r2SCAN+rVV10 gives LiMgAs (space group F$\bar{4}$3m) an enthalpy of formation of -0.89 eV atom⁻¹.
r²SCAN predicts that Sr3Pd2As3 (space group Cmcm) has an enthalpy of formation of -1.11 eV atom⁻¹.
optB86b-vdW predicts that HgGa$_{2}$SeS$_{3}$ (space group P2) has an enthalpy of formation of -0.55 eV atom⁻¹.
GGA-PBE predicts that LaRh$_{3}$Si (space group Pm$\bar{3}$m) has an enthalpy of formation of -0.66 eV atom⁻¹.
optB86b-vdW predicts that Cu$_{2}$CdI$_{4}$ (space group I222) has an enthalpy of formation of -0.29 eV atom⁻¹.
r²SCAN predicts that Co$_{2}$NiGa$_{3}$ (space group P2$_{1}$/m) has an enthalpy of formation of -0.25 eV atom⁻¹.
r2SCAN+rVV10 gives Ra$_{2}$ZnP$_{2}$ (space group Ibam) an enthalpy of formation of -0.98 eV atom⁻¹.
r²SCAN gives Na$_{3}$Al$_{3}$(PO$_{4}$)$_{4}$ (space group C2/c) an enthalpy of formation of -2.75 eV atom⁻¹.